DFT results

tetragonal polymorph of ZrO2 (P42/nmc) with tellurium replacing 3.12% of the host cations, zero stress, one Zr31TeO64 special quasirandom structure (SQS) by r2SCAN+rVV10 (remark: not checked against measurements) → bulk modulus (Voigt–Reuss–Hill average) 182 GPa, Hill-averaged shear modulus 74 GPa
a shorted capacitor of tetragonal (P4mm) PbTiO3 (001) between SrO-ended SrRuO3(001) electrodes, 17 cation planes thick, ending in TiO2, cubic perovskite SrRuO3 strained to fit the film, abrupt single-domain model by r2SCAN+rVV10 (remark: not checked against measurements; carriers spilled into the film in r2SCAN+rVV10, so barriers and fields reflect a pinned band edge, not the interface) → polarization perpendicular to the film for the geometry of its central layers, taken at zero electric field 46.0 μC cm⁻²
the Σ59 (553)[1-10] symmetric tilt grain boundary in fluorite CoSi2 by DFT-r2SCAN (remark: not checked against measurements; a lower structure may exist) → GBE 1.242 J/m2, areal excess volume 0.11 Å
amorphous MoO3 with 4.1 × 10¹⁴ OH/cm² (model of Mo native oxide), methoxo(methyl)bis(methylcyclopentadienyl)hafnium adsorbed, 1.46 nm² slab cell, gas phase at 10 Pa by transition-state theory on rev-vdW-DF2//r2SCAN+rVV10 (remark: not checked against measurements; a lower, reacted state exists; an electron probably moves on adsorption; one patch of a glass that a learned potential made) → log10 of the equilibrium fractional coverage by the intact molecule at 250 °C, ignoring reactions -6.9
CH3NCH2 adsorbed on Rh(111) by detailed balance with unit sticking on RPBE//rev-vdW-DF2 (remark: the same calculation in rev-vdW-DF2 missed its lab check on binding energies) → base-10 logarithm of the desorption rate constant in s⁻¹ at 200 °C 11.7, base-10 logarithm of the desorption rate constant in s⁻¹ at 300 °C 12.7, base-10 logarithm of the desorption rate constant in s⁻¹ at 400 °C 13.5
lone hafnium atom on a free-standing one-layer GaS membrane with one missing S atom in the top face, adsorption from the upper side, relaxed by r2SCAN+rVV10 → QTAIM charge of Hf 1.39 e, Hirshfeld spin moment of Hf 0.00 μ_B, spin moment of the whole cell (N↑ − N↓) 0 μ_B, shortest hafnium–sulfur distance 2.58 Å, shortest hafnium–gallium distance 2.58 Å
fluorinated bixbyite In2O3(111) with 3.4 F/nm², ligand transfer F* + AlCl(CH3)2 → CH3* + AlFCl(CH3), which hands CH3 to a top In atom (originally bonded to 3 O and 3 F), surface area of 1.78 nm² per cell by RPBE//r2SCAN+rVV10 (remark: r2SCAN+rVV10 missed its lab check on barriers; a higher saddle may lie on the way; the barrier may be largely the molecule's release from another site) → reaction barrier with respect to the adsorbed reactant 1.66 eV, relative energy of the transition state, with the separated reactants as zero 0.65 eV, reverse barrier from the adsorbed products 2.18 eV, Ea,overall (largest rise from any state to a later one, incl. desorption) 1.67 eV
a-SiO2 (4.1 OH/nm²), reaction O-H* + Ru(EtCp)2 → O-Ru(EtCp)* + EtCpH (Ru(EtCp)2 = bis(ethylcyclopentadienyl)ruthenium) at a full inhibitor layer of dichlorodimethylsilane (bound by SiMe2Cl2 + H* → SiC2H6Cl* + HCl; 2.8 per nm²), 1.45 nm² slab cell, gas phase at 10 Pa by transition-state theory on optB88-vdW//r2SCAN+rVV10 (remark: not checked against measurements; one patch of a glass that a learned potential made; the slab has a lower form; with estimated vibrations) → log10 of net reaction events per site per second at 150 °C, disregarding competing reactions -20.3, log10 of net reaction events per site per second at 250 °C, disregarding competing reactions -16.7, log10 of net reaction events per site per second at 350 °C, disregarding competing reactions -14.5
zinc-blende InP [F-43m], interstitial Si, charge +2, no free-carrier scattering, 1e20 defects/cm³ by HSE06 (partly with r2SCAN force constants) + T-matrix and Boltzmann transport (remark: the same calculation in r2SCAN missed its lab check on dopants that give free carriers; the defect's scattering is probably a little low) → lattice thermal conductivity reduction at 300 K 59 %, thermal resistivity increment ΔW (300 K) 20 m K/kW
CHOH* → COH* + H* on Si/Ti-terminated Ti5Si3(0001) by RPBE//rev-vdW-DF2 (remark: not checked against measurements; its magnetic state may differ from rev-vdW-DF2's; the program warned about an electronic state) → surface reaction energy ΔE, each adsorbate in its own cell -0.70 eV
ruthenium [P63/mmc, #194], Pd substituting for Ru at the I2 intrinsic stacking fault on (0001) by DFT-r2SCAN (remark: not checked against measurements; the reference site may not be converged) → E_seg at the site nearest the fault plane, negative for binding -0.405 eV
bare Mo(110) slab, surface Mo atom (bonded to 10 Mo, and to C and Pt of the adsorbate; level with the adsorbate-free surface's top heavy atom) beside intact adsorbed Pt(MeCp)Me3, adsorbed at a surface density of 0.89 × 10¹⁴ per cm² by RPBE ΔSCF on r2SCAN+rVV10 geometries (remark: its lab check passed, but had no case like this; partly dissociated, with a bond stretched by over 18%) → Mo 3d5/2 core-level binding energy (CLBE, Fermi-level reference, aligned to one measured peak) 227.83 eV, XPS chemical shift of Mo 3d5/2 from the substrate component -0.06 eV
(501) ruthenium aluminide surface [Pm-3m, #221], unreconstructed, vicinal to Al-ended (100), lowest-energy edge termination in PBEsol at midway chemical potentials, whose least coordinated atom is Al with 6 neighbours, with 0.5 more Al atoms per period than the crystal and its terraces would have by r2SCAN+rVV10 on rescaled PBEsol geometries (remark: not checked against measurements) → surface energy σ (chemical potentials midway between the pure elements' limits) 1.87 J/m2
Os2Al3-structured Ru2Al3(110) with 1 C adatom/cell, surface unit cell of area 155 Å² by PBEsol + Boltzmann transport (remark: the same calculation in r2SCAN missed its lab check on pure metals) → degree of diffuse electron scattering, 1 - p (0 when purely specular) 0.492, resistivity size-effect coefficient per surface, Δρ × t, thick-film limit, average over current directions 24.35 μΩ cm nm, Δρ·d per surface, thick-film limit, I ∥ [1-10] 19.51 μΩ cm nm, Δρ·d per surface, thick-film limit, I ∥ [001] 29.22 μΩ cm nm, cross section for diffuse scattering per defect 15.5 Å², increase in ρt over the clean surface, normalized to 1 defect per nm² 7.67 μΩ cm nm
Sc substituting for Al paired with O substituting for N at the 180° domain wall on (10-10) in wurtzite AlN, m-plane IDB*, defect in the +1 charge state at (0.333, 0.667, 0) + (-0.333, 0.333, 0), nonpolar parent setting, areal density 1/(93 Å²) by r2SCAN on r2SCAN+rVV10 geometries (remark: not checked against measurements; uncorrected for its images' field, which can attract the wall) → trapping energy of the defect at the domain wall, positive if attractive 0.199 eV, absolute value of the defect energy difference between the two domains 0.000 eV
TiO2 (anatase, 8 f.u.) with 2 of the Ti sites occupied by Nd and 1 of the O sites vacant, lowest in energy of the arrangements tried, relaxed to σij = 0, P1 space group, ideal anatase frame with a ≤ b, one domain, fixed-strain response at 0 K by DFT (LDA) (remark: the same calculation in r2SCAN+rVV10 missed its lab check; the anatase cell is probably only metastable; the anatase cell is partly reconstructed) → lowest principal static k-value 14.4, intermediate principal static relative permittivity 18.8, largest eigenvalue of the static dielectric tensor 21.5
the gas-phase reaction RhH(CO)4 → RhH(CO)3 + CO by a collision-limit estimate on ωB97M(2)//PBE0-D3(BJ) with Lindemann falloff (remark: not checked against measurements) → decadic logarithm of the maximum rate coefficient in s⁻¹ at 300 °C in 100 Pa of N2 5.9
reaction HBr* → Br* + H* on Si/Ti-terminated C54-TiSi2(131) (axes a < b < c) by RPBE//rev-vdW-DF2 (remark: the saddle is mainly another motion than the bond's breaking; the reactant is unbound in this method, so this means little) → activation barrier relative to the adsorbed reactant 0.01 eV
shorted BaTiO3 FeCAP (P4mm phase, (001) orientation) with LaO-terminated LaNiO3(001) on both sides, single-domain TiO2-terminated slab, 17 cation layers thick, cubic perovskite LaNiO3 constrained to the slab's in-plane lattice, abrupt contacts by r2SCAN+rVV10 (remark: not checked against measurements; carriers spilled into the film in r2SCAN+rVV10, so barriers and fields reflect a pinned band edge, not the interface) → out-of-plane electric field in the film (negative when opposite to the polarization) -2.2 MV/cm
gas-phase dissociative electron attachment e⁻ + WMe6 → WMe5⁻ + CH3 by B2GP-PLYP-D3(BJ)//ωB97X-D3(BJ) (remark: not checked against measurements) → thermodynamic energy threshold E_thr at 0 K 0.74 eV
magnesium oxide, N incorporated on the O sublattice, minimum-energy configuration at every charge state by DFT-r2SCAN (remark: not checked against measurements) → ε(-/0) − Ev 1.76 eV, pressure dependence of the (0/-1) level above EV, d(ET − EV)/dP 11 meV/GPa, pressure coefficient of EC − ε(0/-1) 50 meV/GPa
gas-phase dissociation ZnH(OiPr) → ZnH + OiPr by r2SCAN-D4//ωB97X-D3(BJ) (remark: not checked against measurements) → 0 K bond dissociation energy 3.62 eV
Al2CNb3 [P4132, #213] by DFT-r2SCAN → length of lattice vector a 7.096 Å
gas-phase dissociative electron attachment e⁻ + Ru(dmbd)(CO)2 → Ru(dmbd)(CO)⁻ + CO, dmbd: 2,3-dimethylbutadiene by PBE0-D3(BJ)//ωB97X-D3(BJ) (remark: not checked against measurements) → thermodynamic energy threshold E_thr at 0 K 1.22 eV